Calculated properties

- gaseous Ti(OEt)3, name: triethoxotitanium: ωB97X-D3(BJ) vibrational zero-point energy 5.757 eV
- freestanding HfO₂ membrane with (111) faces and 5 cation layers, derived from the monoclinic P21/c polymorph, with 6 H2O taken up on each face per 49 Å² cell: r2SCAN+rVV10 (remark: this method missed its lab check) surface energy (mean of both faces, relative to the crystal and free H2O at 0 K) -0.67 J/m², reaction energy per H₂O taken up by the bare film (negative if exothermic) -1.213 eV
- Ni in place of one Al atom 2.1 Å below the Al/Co-terminated CoAl(110) surface: rev-vdW-DF2 (remark: this method missed its lab check on pure metals; magnetic, but relaxed without spin) formation energy of substitutional Ni with respect to elemental solid Al and ferromagnetic bulk Ni 1.67 eV, segregation energy E_seg with respect to the same type of site at a depth of 4.1 Å (negative if this site is favoured) -0.11 eV
- sublimation Sn(Me)3(OH)(s) → Sn(Me)3(OH)(g), chain structure, space group P21, an ordered model of a disordered crystal: PBE0-D4//rev-vdW-DF2 (remark: the same calculation in rev-vdW-DF2 missed its lab check on differences between like compounds) static energy of sublimation ΔE_sub, phonons and molecular vibrations excluded 92.6 kJ mol⁻¹, enthalpy change on sublimation at 298 K 84.7 kJ mol⁻¹, van der Waals (D4) contribution to the static-lattice sublimation energy 61.2 kJ mol⁻¹
- surface reaction HI(ads) + Cl(ads) → HCl(ads) + I(ads) on Mo(110) bearing 8.9 preadsorbed Cl per nm², 1.12 nm² cell: optB88-vdW//rev-vdW-DF2 (remark: the same calculation in rev-vdW-DF2 missed its lab check on clean surfaces' barriers; the layer rearranges into a higher form than its reference, and a lower one may exist) activation energy of the reverse reaction from the separately adsorbed products 0.82 eV
- amorphous SiO₂ with 4.1 OH/nm², band of the Si-O stretch of OH bonded to Si (mixed with the motion of the slab's own bonds; the lower in wavenumber of 2 such; 2 modes per cell) at the reacting site after the step O-H* + O-HfCl3* → (O)2HfCl2* + HCl (earlier: HfCl4 binds at O-H and loses Cl as HCl), 1.5 nm² cell: PBEsol (remark: such values missed their lab check in r2SCAN+rVV10; one small patch, and a learned potential made the glass; the product may have lower forms) intensity-weighted mean harmonic frequency 940 cm⁻¹
- ruthenium aluminide [Pm3̄m, #221], free-standing 0.21 nm thick (110) film, 1 atomic layer: PBEsol on rescaled r2SCAN geometries max. site magnetic moment 1.28 μ_B, minimum atomic magnetic moment m_min (negative when opposite to the largest moment) -0.03 μ_B, signed sum of atomic magnetic moments in the 2-atom cell 1.25 μ_B
- the gas-phase ion-pair formation e⁻ + CuCp(NH3) → Cu(NH3)⁺ + Cp⁻ + e⁻: ωB97M-V//ωB97X-D3(BJ) (remark: not checked against measurements) thermodynamic threshold (T = 0 K) 7.17 eV
- H⁻ production by DEA to gas-phase SiH₂(PH₃) with SiH(PH₃) as the neutral fragment: CCSD(T)//ωB97X-D3(BJ) (remark: not checked against measurements) thermodynamic threshold (T = 0 K) 2.48 eV
- gas-phase dissociative ionization e⁻ + AlCl3(NCMe) → AlCl3 + MeCN⁺ + 2 e⁻, NCMe: acetonitrile: r2SCAN-D4//ωB97X-D3(BJ) (remark: not checked against measurements) thermodynamic threshold (T = 0 K) 12.95 eV
- amorphous InGaZnO4 (cooled at 270 K/ps), O atom (bonded to 1 In and 3 Ga at 1.92 to 2.19 Å), defect-free, quenched sample 4: HSE06 on r2SCAN geometries (remark: such values missed their lab check; a learned potential made the glass) NQCC C_Q for ¹⁷O -1.39 MHz
- gaseous SbF2Br, name: bromodifluoroantimony: CCSD(T)//ωB97X-D3(BJ) (remark: not checked against measurements) VIE 11.04 eV, first adiabatic ionization energy 10.66 eV, vertical electron affinity 0.28 eV, EA_ad 1.49 eV, E(neutral) − E(anion) at the anion's equilibrium geometry 3.29 eV
- amorphous phase of In-Ga-Zn-O with 1:3:2 cation stoichiometry, O atom (bonded to 1 In, 1 Ga and 1 Zn; 3.08 Å from the defect) at an O vacancy holding one H (charge +1; as H on metal; the missing O was bonded to 1 In and 2 Ga; nearest metals Ga at 1.9 Å, Ga at 1.9 Å, In at 2.7 Å, Zn at 3.4 Å and In at 3.5 Å): r2SCAN (remark: not checked against measurements; a learned potential made the glass; without the cell's charged background, about 0.2 eV higher per unit of positive charge; with the core hole its sign may differ) initial-state oxygen 1s core-electron binding energy minus its mean value in the film without defects 0.24 eV, initial-state O 1s core-level shift (CLS) from the same atom's binding energy in the pristine structure 0.11 eV
- germanium [Fd3̄m, #227], recoiling Ge atom, bonded to 4 Ge, 144-atom cell at 0 K, kicked about 3° off [100], 52° from pointing at a bonded neighbour, on a line that passes 1.9 Å from the Ge atom 1.5 Å ahead, one trajectory after a recoil of 17.2 eV: HSE06 on r2SCAN geometries (remark: not checked against measurements) excess energy of the relaxed damaged cell over the undamaged cell 6.43 eV
- monoclinic (P21/c) ZrO2 with Al on 6.25% of the cation sites and compensating vacancies on 1.56% of the O sites, clamped to the polar phase's (001) plane at -1% biaxial strain, in its own lowest orientation, one quasi-random Zr30Al2O63 cell: r2SCAN+rVV10 mass density 5.762 g cm⁻³, effective polar phonon frequency ω_eff 357 cm⁻¹
- Br/Si(100)-(2×1) (1 ML, one Br per dimer atom): HSE06 ΔSCF on r2SCAN+rVV10 geometries (remark: its lab check passed, but had no case like this) Si 2p3/2 core-level binding energy of an interior atom about 6 Å below the surface (relative to vacuum, calibrated against one experimental peak) 104.81 eV